Computed values

DFT (r2SCAN) run on KAlSi3O8 [P3] finished: computed electronic band gap = 5.46 eV
hybrid DFT (HSE06) run on GeSi2O6 [I-42m] finished: computed electronic band gap = 6.87 eV
r2SCAN+rVV10 run on NbOsSb [F-43m] finished: computed electronic band gap = 0.47 eV
hybrid DFT (HSE06) run on Cs2BaSrSb2 [P4/nmm] finished: computed electronic band gap = 1.71 eV
HSEsol run on Na3Nb3Se2S4 [P-62m] finished: computed electronic band gap = 0.79 eV
hybrid DFT (HSE06) run on Cs2PbAs2 [Ibam] finished: computed electronic band gap = 1.29 eV
hybrid DFT (HSE06) run on CaMgTe2 [P3m1] finished: computed electronic band gap = 2.50 eV
hybrid DFT (HSE06) run on RuSbAs [Pmn2_1] finished: computed electronic band gap = 0.77 eV